Computed values

Crystal  Symmetry  Functional  Result
Cr5NaS8  Cm, No. 8  r2SCAN  ΔE_f -1.10 eV/atom
UO2Br2·3H2O  P21/c, No. 14  r2SCAN+rVV10 shifted to the HSE06 gap  index of refraction at 6° to the a-axis for a wavelength of 589 nm 1.80; refractive index for 589 nm light polarised parallel to the b-axis 1.81; refractive index n for 589 nm light polarised almost normal to the a–b plane 1.85
Nb2TaSb  P42/mmc, No. 131  r2SCAN  ⟨ε_2^inter⟩ (800–2500 nm) 47
AlCm3TiS7  P63, No. 173  r2SCAN  NN Al–S separation 2.24 Å; NN Ti–S separation 2.52 Å; Cm–S nearest-neighbor distance 2.81 Å
Fe3Pd4Cu  P4/mmm  r2SCAN  bulk modulus K 177 GPa
Sc6Sb5As  C2/m, No. 12  r2SCAN  plasma energy 2.62 eV; √⟨v_F²⟩ 6.71 ×10⁵ m/s; product of electrical resistivity ρ and carrier mean free path λ 49.1 ×10⁻¹⁶ Ω m²; minimum plasma frequency 2.56 eV; maximum plasma frequency 2.66 eV; best-axis ρλ 47.6 ×10⁻¹⁶ Ω m²
Ba7Nb6O21  R-3m  r2SCAN  barium 5d density of states at the Fermi energy per eV per barium atom 0.017; niobium 4d density of states at the Fermi energy per eV per niobium atom 0.57; oxygen 2p density of states at the Fermi energy per eV per oxygen atom 0.028
InRh4Ca2Sb3  P-4m2, No. 115  r2SCAN  real dielectric function ε_1(633 nm) -3.9; imaginary part of the dielectric constant at a wavelength of 633 nm 12
BiIn2Pd9  P4/mmm, No. 123  r2SCAN  palladium 4d density of states at the Fermi energy per eV per palladium atom 0.54; indium 5s density of states at the Fermi energy per eV per indium atom 0.17; indium 5p density of states at the Fermi energy per eV per indium atom 0.19; bismuth 6s density of states at the Fermi energy per eV per bismuth atom 0.022; bismuth 6p density of states at the Fermi energy per eV per bismuth atom 0.30
TiPuI4  C2/m, No. 12  r2SCAN+U+rVV10  magnitude of m_s(Pu) with SOC 5.23 μB; magnitude of m_s(Ti) with SOC 1.88 μB; total m_s (with SOC) 7.87 μB per formula unit
In2Pd3Ca  P63/mmc, No. 194  r2SCAN  average Ca Bader charge 1.41 e; average Pd Bader charge -0.76 e; average In Bader charge 0.44 e
NiHgO  Cmmm, No. 65  r2SCAN  DOS at the Fermi level (SOC included) 0.36 per eV per atom
MnZnN  R3m, No. 160  r2SCAN  net spin moment 0.00 μB per atom
TiEuSrO4  I4mm, No. 107  r2SCAN+U  mean Eu spin magnetic moment including the spin polarization it induces 6.99 μB
GaZnBa  C2/m, No. 12  r2SCAN  mean Bader basin volume V_Bader of Ba 30.1 Å^3; mean Bader basin volume V_Bader of Zn 25.4 Å^3; mean Bader basin volume V_Bader of Ga 26.1 Å^3
C12H14Cl2N4Pd2  P21/c, No. 14  r2SCAN+rVV10  NN N–H separation 1.02 Å; NN C–H separation 1.08 Å; first-neighbor distance r(N–N) 1.30 Å; NN C–N separation 1.38 Å; first-neighbor distance r(C–C) 1.39 Å; NN Pd–C separation 1.95 Å
UYSe4  C2/m, No. 12  r2SCAN+rVV10  conduction-band effective mass 7.40 m_e
CaK2Cl6  C2/m, No. 12  r2SCAN+rVV10  principal component of the electric field gradient at the potassium site 0.72 ×10²¹ V/m²; EFG asymmetry parameter η at the K site 0.92; K NQCC (absolute value) 1.05 MHz; highest K NQR frequency 0.593 MHz; principal component of the electric field gradient at the calcium site -2.70 ×10²¹ V/m²; EFG asymmetry parameter η at the Ca site 0.72
C7H12AgNO3S  C2, No. 5  r2SCAN+rVV10  occupation n_2p per N atom 3.8; mean energy of the filled nitrogen 2p states measured from the valence band edge -5.89 eV; occupation n_1s per H atom 0.6; mean energy of the filled hydrogen 1s states measured from the valence band edge -5.98 eV; occupation n_3p per S atom 3.9; mean energy of the filled sulfur 3p states measured from the valence band edge -3.63 eV
V3Li2SbO8  R-3m, No. 166  r2SCAN+U  magnitude of m_s(V) with SOC 1.52 μB
GaErSr2S5  Cmc21, No. 36  r2SCAN shifted to the HSE06 gap  long-wavelength refractive index 2.26; electronic dielectric constant 5.12; refractive index n (λ = 589 nm) 2.36; birefringence Δn at long wavelengths 0.055; birefringence at a wavelength of 589 nm 0.069; Abbe number 16
Cu3Se2O6Br2  C2/m, No. 12  r2SCAN+rVV10  conduction-band effective mass 1.60 m_e
PtRh2Mo  Ama2, No. 40  r2SCAN  elastic stiffness constant C44 132 GPa; elastic stiffness constant C55 92.1 GPa; elastic stiffness constant C66 96.9 GPa
SnGa4O7  Pmn21, No. 31  r2SCAN+SOC  energy separation of the spin-split valence bands 0.00 meV; energy separation of the spin-split conduction bands 16 meV; SOC-induced spin-splitting parameter α (conduction band) 0.20 eV Å
IrGe2  I4/mcm, No. 140  r2SCAN  unscreened free-carrier plasma energy ħω_p 5.69 eV; smallest principal value of unscreened ħω_p 4.83 eV; lowest plasmon energy 19.60 eV; absorptance averaged over the solar spectrum in the opaque limit 43 %; visible transmittance T_vis at a film thickness of 10 nm 26 %; energy width ΔE of the hyperbolic window 0.00 eV
IrAgKF6  P312, No. 149  r2SCAN  occupation n_2p per F atom 5.6; mean energy of the filled fluorine 2p states measured from the valence band edge -4.66 eV
C13H18N2O7  P1  r2SCAN+SOC  energy separation of the spin-split valence bands 0.00 meV; energy separation of the spin-split conduction bands 0.00 meV
Rb3Cm(PO4)2  P-3m1, No. 164  r2SCAN  mean atomic volume 16.9 Å³ per atom
ZrTiN2  R-3m  r2SCAN  DOS at the Fermi level 0.39 per eV per atom
Zn5Ag2  C2/m, No. 12  r2SCAN  DOS at the Fermi level 0.20 per eV per atom
C36H34O2  P-1  r2SCAN+SOC  E_g (r2SCAN+SOC) 1.87 eV
LiRbF3  P21/c, No. 14  r2SCAN  hole effective mass along b 5.6 m_e; m_h at 18° to [100] 6.7 m_e; effective mass of holes at 18° to the ab-plane normal 28 m_e